First-principles data

Crystal  Space group  Case  Functional  Result
monoclinic Fe3Al4  C2/m, no. 12  (10-1) face  DFT (r2SCAN)  surface energy σ 1.95 J m⁻²
orthorhombic Zr2NbSi2  Cmmm, no. 65  -  DFT (r2SCAN)  net spin moment 0.00 Bohr magnetons per atom
trigonal MoSbAsTe2  P3m1, no. 156  -  HSE06+D3  average volume per atom 24.1 A^3/atom
KNi2Si2F  I4/mmm  -  DFT (r2SCAN)  heat of formation -0.81 eV/atom